| Crystal | Space group | Method | Remark | Result |
|---|---|---|---|---|
| Ba4SiP4 | P-43n | an optimally tuned hybrid (PBE-based, with a spin-orbit correction) | - | computed difference between the minimum direct gap and the fundamental gap with the optimally tuned hybrid functional 0.00 eV |
| CaF₂ (calcium fluoride) | P4/nmm, no. 129 | an optimally tuned hybrid (PBE-based) | - | computed difference between the minimum direct gap and the fundamental gap with the optimally tuned hybrid functional 0.08 eV; short-range HFX fraction αSR (tuned) 44.3 %; mean-square spread of the Wannier orbital chosen for optimal tuning 0.65 Å² |
| Y₂BaTe₄ | Pnma, no. 62 | an optimally tuned hybrid (PBE-based, with a spin-orbit correction) | - | computed difference between the minimum direct gap and the fundamental gap with the optimally tuned hybrid functional 0.00 eV |
| K3Ag5F16 | P422 | an optimally tuned hybrid (PBE-based, with a spin-orbit correction) | - | computed difference between the minimum direct gap and the fundamental gap with the optimally tuned hybrid functional 0.01 eV |
| RbPbCl3 | I4mm | an optimally tuned hybrid (PBE-based, with a spin-orbit correction) | - | computed difference between the minimum direct gap and the fundamental gap with the optimally tuned hybrid functional 0.00 eV |
| SiO₂ (silica) | C2/m, no. 12 | an optimally tuned hybrid (PBE-based) | - | computed difference between the minimum direct gap and the fundamental gap with the optimally tuned hybrid functional 0.03 eV; short-range HFX fraction αSR (tuned) 33.8 %; mean-square spread of the Wannier orbital chosen for optimal tuning 0.76 Å² |
| CuYBaTe₃ | Cmcm, no. 63 | an optimally tuned hybrid (PBE-based, with a spin-orbit correction) | - | computed difference between the minimum direct gap and the fundamental gap with the optimally tuned hybrid functional 0.41 eV |
| pyrite platinum diphosphide | - | an optimally tuned hybrid (PBE-based, with a spin-orbit correction) | - | computed difference between the minimum direct gap and the fundamental gap with the optimally tuned hybrid functional 0.46 eV |
| RbPO₃ (rubidium metaphosphate) | C2/c, no. 15 | an optimally tuned hybrid (PBE-based, with a spin-orbit correction) | - | computed difference between the minimum direct gap and the fundamental gap with the optimally tuned hybrid functional 0.00 eV |
| SnMgYLuO₆ | R3, no. 146 | an optimally tuned hybrid (PBE-based, with a spin-orbit correction) | - | computed difference between the minimum direct gap and the fundamental gap with the optimally tuned hybrid functional 0.12 eV |
| KCN (potassium cyanide) | P4/mmm, no. 123 | an optimally tuned hybrid (PBE-based) | - | computed difference between the minimum direct gap and the fundamental gap with the optimally tuned hybrid functional 0.03 eV; short-range HFX fraction αSR (tuned) 42.3 %; mean-square spread of the Wannier orbital chosen for optimal tuning 4.66 Å² |
| Sm2MgSnO6 | P21/c | an optimally tuned hybrid (PBE-based) | 4f levels left out | computed difference between the minimum direct gap and the fundamental gap with the optimally tuned hybrid functional 0.00 eV; short-range HFX fraction αSR (tuned) 26.7 %; mean-square spread of the Wannier orbital chosen for optimal tuning 1.19 Å² |
| YAlO3 | Pnma | an optimally tuned hybrid (PBE-based, with a spin-orbit correction) | - | computed difference between the minimum direct gap and the fundamental gap with the optimally tuned hybrid functional 0.00 eV |
| PtS (platinum(II) sulfide) | P4₂/mmc, no. 131 | an optimally tuned hybrid (PBE-based, with a spin-orbit correction) | - | computed difference between the minimum direct gap and the fundamental gap with the optimally tuned hybrid functional 0.14 eV |
| AgAlO₂ (silver aluminate) | P6₃/mmc, no. 194 | an optimally tuned hybrid (PBE-based, with a spin-orbit correction) | - | computed difference between the minimum direct gap and the fundamental gap with the optimally tuned hybrid functional 1.20 eV |
| BaO | I4/m | an optimally tuned hybrid (PBE-based, with a spin-orbit correction) | - | computed difference between the minimum direct gap and the fundamental gap with the optimally tuned hybrid functional 0.00 eV |
| spinel magnesium scandium selenide | Fd3̄m, no. 227 | an optimally tuned hybrid (PBE-based, with a spin-orbit correction) | - | computed difference between the minimum direct gap and the fundamental gap with the optimally tuned hybrid functional 0.00 eV |
| SrLa2Te4 | I-42d | an optimally tuned hybrid (PBE-based, with a spin-orbit correction) | - | computed difference between the minimum direct gap and the fundamental gap with the optimally tuned hybrid functional 0.00 eV |
| Te2SO7 | Pmn21 | an optimally tuned hybrid (PBE-based, with a spin-orbit correction) | - | computed difference between the minimum direct gap and the fundamental gap with the optimally tuned hybrid functional 0.06 eV |